Computed values

- nickel monoaluminide (space group Pm-3m, No. 221), suspended (100)-oriented film, 0.72 nm in thickness,, 5 atomic layers, both faces Al-terminated, with 6.1 N atoms/nm² adsorbed in an ordered layer on the top face, 300 K, current along [010]: r²SCAN (remark: not checked against measurements) ballistic conductance divided by width (Gb/W) 6.98 G₀/nm, G_ballistic/A 0.757 ×10¹⁵ S/m², per-area ballistic conductance ratio (G/A)/(G/A)_bulk 0.766, σ/σ_bulk (same constant τ) 0.675
- amorphous InGaZnO4 of low density (5.53 g/cm³), In atom (bonded to 6 O; to 5 O without the defect; 2.60 Å from the defect) at interstitial H (charge +1; as a hydroxyl; nearest metals In at 2.6 Å, In at 2.7 Å, Zn at 2.8 Å, Zn at 3.0 Å and In at 3.1 Å): LAK on r2SCAN geometries (remark: such values missed their lab check, which had only other elements; a learned potential made the glass) ¹¹⁵In nuclear quadrupole coupling constant (C_Q) -153 MHz
- HfCo6Ge6 (space group P6/mmm, No. 191), r2SCAN structure: r²SCAN resistivity–mean free path product for transport along a, constant-λ approximation 32.3 ×10⁻¹⁶ Ω m², ρλ along the c axis at constant λ 7.93 ×10⁻¹⁶ Ω m², resistivity-mean free path product ρλ in the constant-λ approximation (from the orientationally averaged conductivity) 15.9 ×10⁻¹⁶ Ω m²
- gas-phase negative ion formation via e⁻ + CF3CHO → CF3CO + H⁻, parent molecule: trifluoroacetaldehyde: r2SCAN-D4//ωB97X-D3(BJ) (remark: not checked against measurements) Eth (thermochemical, 0 K) 3.06 eV
- amorphous SiO2 surface with 4.1 fluorine atoms per square nanometer, etch step (*O)SiF3 + ClF3(g) → *OClF2 + SiF4(g) (ClF3 breaking the last Si-O back bond; once the site has reacted with 1 HF), at the Si that starts bonded to F at 1.56, F at 1.57, F at 1.57 and O at 1.61 Å, whose 1.61 Å bond breaks, 1.45 nm² cell: rev-vdW-DF2//r2SCAN+rVV10 (remark: r2SCAN+rVV10 missed its lab check on barriers; a lower path may exist; one patch of a glass that a learned potential made; one site of one small amorphous model; other bonds change too; the surface is metastable, as it has a lower form) Ea,rev (from adsorbed products) 0.56 eV
- slab model of the tetragonal ZrO2 (001) surface (P42/nmc, free-standing, 6 cation layers), indexed on a 3.6 × 3.6 × 5.2 Å cell, with 3 H2O taken up on each face per 26 Å² cell: r2SCAN+rVV10 (remark: not checked against measurements; the film left that phase as it relaxed, and what it became depends on the search; some molecules are loosely bound and turn easily; sensitive to the arrangement of H) average metal–oxygen bond distance for O bonded to 2 cations on the side with the higher vacuum level 2.01 Å, mean QTAIM charge of O coordinated by 2 cations at the surface with the higher vacuum level -1.28 e, average metal–oxygen bond distance for O bonded to 3 cations on the side with the higher vacuum level 2.09 Å, mean QTAIM charge of O coordinated by 3 cations at the surface with the higher vacuum level -1.32 e, mean d(cation–OH) for OH bonded to 2 cations on the face with higher E_vac 2.20 Å, average net Bader charge of OH with 2 cation neighbors at the higher-vacuum-level surface -0.70 e
- CH3NCH adsorbed on Si-terminated Mo3Si(110): rev-vdW-DF2 shortest C-Si distance (adsorbate C, surface Si) 2.05 Å, shortest C-Mo distance (adsorbate C, surface Mo) 2.13 Å, shortest N-Si distance (adsorbate N, surface Si) 1.93 Å, shortest N-Mo distance (adsorbate N, surface Mo) 2.18 Å, internal C-H bond length of the adsorbate 1.10 Å, max. C-N bond length (adsorbate) 1.47 Å
- AlMe2Cl adsorbed on Si(100)-(2×1), with one OH and one H on each dimer, and every OH on the same side of the row, coverage 0.85 per nm², intact: r2SCAN+rVV10 (remark: not checked against measurements) adsorption energy relative to half a free dimethylaluminium chloride molecule, [AlMe2Cl]2 -0.90 eV
- magnesium oxide (space group Fm-3m, No. 225), defect pair of a magnesium vacancy and hydrogen at an interstitial site, charge 0, spin 1/2, about C4v symmetry, nucleus: O with 6 Mg at 2.08 to 2.15 Å, 2.94 Å from the atom with the most spin, mean of 4 alike: HSE06 (remark: HSE06, which gave the structure, may spread the hole too far) smallest-magnitude principal value of the ¹⁷O hyperfine tensor 2.84 MHz, oxygen-17 hyperfine interaction tensor eigenvalue with the middle absolute value 2.86 MHz, ¹⁷O HFC principal value Aii (greatest in magnitude) -12.2 MHz, A_iso^core(¹⁷O) 4.03 MHz
- bare (0001) face of ruthenium, reaction Ru(tmm)(CO)3 → C7H5O3Ru* + H* (by C-H scission; Ru(tmm)(CO)3 = tricarbonyl(trimethylenemethane)ruthenium), 1.01 nm² cell: r2SCAN+rVV10 C–H separation at the saddle point for the bond that breaks 1.57 Å, minimum possible magnitude of the transition state's imaginary frequency 818 cm^-1
- amorphous In-Ga-Zn oxide (In:Ga:Zn = 1:3:2), Ga atom (bonded to 4 O; 3.96 Å from the defect) at an O vacancy holding one H (charge -1; as H on metal; the missing O was bonded to 1 In, 1 Ga and 2 Zn; nearest metals Ga at 1.5 Å, Zn at 1.9 Å, Zn at 2.6 Å, In at 2.7 Å and Ga at 3.6 Å): HSE06 on r2SCAN geometries (remark: such values missed their lab check; a learned potential made the glass; it may ionize in a larger cell; metals trap two of the electrons, and in HSE06 such forms are almost never as stable as charge +1; the sign means little, as η is near 1) NQCC C_Q for Ga-71 11.4 MHz
- titanium disilicide (space group Fddd, No. 70), C54 structure, axes b < a < c, in shear on (011) along [01-1], other stresses relaxed: r²SCAN effective elastic constant of the slowest sound wave at shear strain γ = 14% 65.8 GPa, effective elastic constant of the slowest sound wave at shear strain γ = 17.5% 57.4 GPa
- monoclinic hafnium oxide (space group P21/c, No. 14), cadmium dopant on a hafnium site, net spin 2 μB at charge +2 and 1 μB at charge +1: r2SCAN + one-dimensional multiphonon theory with HSE06 coupling (remark: the same atoms are lower as another defect; one charge would lose its carrier to a band; depends on the cell's size; the host also self-traps holes; such values missed their lab check badly, and real capture can be far faster) hole-capture cross section of the +1 charge state at 300 K, direct multiphonon process 3.2e-22 cm²
- a-Ga2O3, Ga atom (neighbours O at 1.81, 1.87, 1.90, 1.97 and 2.21 Å; nearest metal Ga at 2.81 Å; 4.44 Å from the defect) at an O vacancy (charge +1; the missing O was bonded to 3 Ga; nearest metals Ga at 1.7 Å, Ga at 2.3 Å, Ga at 3.1 Å, Ga at 3.3 Å and Ga at 3.6 Å): r²SCAN (remark: not checked against measurements; a learned potential made the glass; this method's Ga and In couplings were 30 to 70% too small in two measured radicals; the isotropic part lacks core polarization; this form is never the stable one in HSE06) isotropic hyperfine parameter for ⁶⁹Ga 58.6 MHz, smallest-magnitude ⁶⁹Ga A-tensor principal value 57.6 MHz, ⁶⁹Ga hyperfine tensor eigenvalue of second-largest magnitude 58.6 MHz, gallium-69 principal hyperfine parameter A of largest magnitude 59.7 MHz
- TiN (100), bare, reaction [C2H2N3]* + MoO2Cl2 → Cl* + [C2H2N3]MoO2Cl* at a full inhibitor layer of 1,2,4-triazole (bound by triazole → C2H2N3* + ½ H2; 5.6 per nm²), 1.78 nm² cell: rev-vdW-DF2//r2SCAN+rVV10 (remark: not checked against measurements; from a constrained structure, not a true saddle; its electronic state is in doubt) activation energy Ea referenced to the adsorbed state 4.68 eV
- amorphous In-Zn mixed oxide with a molar In-to-Zn ratio of 1:1, O atom (bonded to 2 In and 1 Zn at 1.92 to 2.14 Å), defect-free, quenched sample 1: HSE06 on r2SCAN geometries (remark: such values missed their lab check; a learned potential made the glass) C_Q(¹⁷O) 4.79 MHz